DFT results

formula	case	method	remark	result
crystalline silicon (Fd-3m) with 9.2×10²⁰ cm⁻³ of nitrogen impurities occupying 1.85% of the lattice sites	neutral dopant in a 3m configuration, repeated periodically, cell clamped at the dopant-free r2SCAN lattice, SO coupling ignored	HSE06 on r2SCAN geometries	not checked against measurements; another form is close in energy, and other methods may prefer it	N contribution to the conduction band minimum 2.1 %; spin splitting at the bottom of the conduction band (E_minority − E_majority) 0.087 eV
the gas-phase reaction CH3CH(CH3)NCCHNC(CH3)CH3 → CH3C(CH3)NCHCN + CH3CHCH3	-	r2SCAN-D4//PBE0-D3(BJ)	not checked against measurements	ΔHr(T = 298 K) 160.8 kJ/mol
bare Ru(0001) slab	reaction Hf(MeCp)2Me(OMe) → C14H19HfO* + H* (by C-H scission; Hf(MeCp)2Me(OMe) = methoxo(methyl)bis(methylcyclopentadienyl)hafnium) at a full inhibitor layer of ethanol (bound by EtOH → C2H5O* + ½ H2; 5.7 per nm²), 1.57 nm² supercell	rev-vdW-DF2//r2SCAN+rVV10	not checked against measurements	E(adsorbed products) − E(separated reactants) 0.91 eV
Si-site B at the (101) twin boundary in the C54 phase of TiSi₂	one solute per 0.80 nm² of boundary, lattice parameters ordered a < b < c	r2SCAN	not checked against measurements; the host has moments that may be an artifact	Rice-Wang change in work of separation per solute atom, solute left in its as-cleaved position (negative if embrittling) -0.33 eV; ΔW_sep per unit area, no solute redistribution after cleavage -0.07 J/m2; energy to transfer the solute from a substitutional site in bulk TiSi₂ to the free-surface site where cleavage leaves it -1.10 eV
cleavage of the Si–C bond in Si(CH₂SiH₃)₂F-CH₂SiH₃ (model cluster for SiC or SiCO) by aqueous OH⁻	extra explicit waters: 3, etchant: 1 M, mechanism: associative	ωB97M-V/C-PCM//B3LYP-D4	this method missed its lab check	effective activation Gibbs energy at 25 °C (maximum rise above the lowest preceding minimum, reactants included) 94.7 kJ/mol; log₁₀(k_TST/s⁻¹) per bond (25 °C, [etchant] = 1 M) -3.8
clean (100)-oriented TiN surface	RuO4 adsorbed on a full inhibitor layer of pyrrole (bound by pyrrole → C4H4N* + ½ H2; 3.9 per nm²), 1.78 nm² supercell	transition-state theory on rev-vdW-DF2//r2SCAN+rVV10	not checked against measurements; the inhibitors move aside, over an unknown barrier; with estimated vibrations	Arrhenius desorption activation energy of the intact molecule at 250 °C 4.38 eV; common logarithm of k_des in s⁻¹ for the molecularly adsorbed species leaving intact at 150 °C -34.4; common logarithm of k_des in s⁻¹ for the molecularly adsorbed species leaving intact at 250 °C -24.4; common logarithm of k_des in s⁻¹ for the molecularly adsorbed species leaving intact at 350 °C -17.6
isolated neutral Si–Zn diatomic system	zero of energy at infinitely separated atoms, lowest electronic state obtained	scalar-relativistic PBE0	not checked against measurements	interaction potential at an internuclear distance of 1.8 Å 1.191 eV; interaction potential at an internuclear distance of 2 Å -0.299 eV; interaction potential at an internuclear distance of 2.2 Å -0.844 eV
ferroelectric orthorhombic hafnium oxide	Ir-on-Hf substitution (Ir_Hf), under the most favourable growth conditions for the dopant, Δμ_Ir = -0.66 eV and Δμ_Hf = -9.15 eV relative to the elemental phases	r2SCAN with HSE06 band edges	not checked against measurements	formation energy in the +3 charge state with the Fermi level at the valence band maximum -1.37 eV; formation energy in the +2 charge state with the Fermi level at the valence band maximum -0.97 eV; formation energy in the +1 charge state with the Fermi level at the valence band maximum 0.19 eV; formation energy in the 0 charge state with the Fermi level at the valence band maximum 1.97 eV; formation energy in the -1 charge state with the Fermi level at the valence band maximum 4.60 eV; formation energy in the -2 charge state with the Fermi level at the valence band maximum 8.80 eV